Simulation summary

rhombohedral O<sub>8</sub>Se<sub>2</sub>Tl<sub>3</sub> (space group R-3m, rhombohedral) by r2SCAN+rVV10 => absorptive part of the interband relative permittivity at 0.5 eV 0.00, absorptive part of the interband relative permittivity at 0.75 eV 0.00, absorptive part of the interband relative permittivity at 1 eV 0.00, absorptive part of the interband relative permittivity at 1.25 eV 0.00, absorptive part of the interband relative permittivity at 1.5 eV 0.16, absorptive part of the interband relative permittivity at 2 eV 0.35
tetragonal Ba<sub>5</sub>In<sub>4</sub>Zn (space group P4/mmm, tetragonal) by DFT (r2SCAN) => L* 85, color coordinate a* -2, b* 2, chroma (C*<sub>ab</sub>) 3
tetragonal Ag<sub>2</sub>GaInTe<sub>4</sub> (space group I-4, tetragonal) by r2SCAN+rVV10 => zz component of the In electric-field-gradient tensor in its principal axis system -0.70 ×10²¹ V/m², In quadrupolar asymmetry parameter η<sub>Q</sub> 0.00, unsigned quadrupole coupling constant (QCC) of In 13.0 MHz, highest NQR transition frequency for In 2.16 MHz, zz component of the Ga electric-field-gradient tensor in its principal axis system 0.168 ×10²¹ V/m², Ga quadrupolar asymmetry parameter η<sub>Q</sub> 0.00
monoclinic AuH<sub>4</sub>Rb (space group C2/c, monoclinic) by DFT (r2SCAN) => ratio of bulk modulus to shear modulus 2.25, longitudinal wave velocity 1.98 km s⁻¹, shear-wave speed c<sub>s</sub> 1.05 km s⁻¹, v<sub>m</sub> 1.17 km s⁻¹, Debye temperature 135 K, κ<sub>min</sub> 0.34 W/mK
Ag2GaBO4 (space group I-4) by DFT (r2SCAN) => second-order elastic constant C<sub>16</sub> -2.9 GPa
cubic NaO<sub>3</sub>W (space group Pm-3m, cubic) by r2SCAN+U => average atomic basin volume of sodium from Bader analysis 8.6 Å3, average atomic basin volume of tungsten from Bader analysis 9.4 Å3, average atomic basin volume of oxygen from Bader analysis 13.6 Å3
tetragonal GeRu<sub>2</sub>Y<sub>3</sub> (space group P4/mmm, tetragonal) by DFT (r2SCAN) => reflectance dip wavelength 460 nm, R<sub>min</sub> at the reflectivity dip 43 %
Y2AuGe3 (space group Fmmm) by DFT (r2SCAN) => distance between nearest germanium atoms 2.42 angstrom, nearest-neighbour Au–Ge distance 2.45 angstrom, nearest-neighbour Y–Ge distance 3.14 angstrom, nearest-neighbour Y–Au distance 3.18 angstrom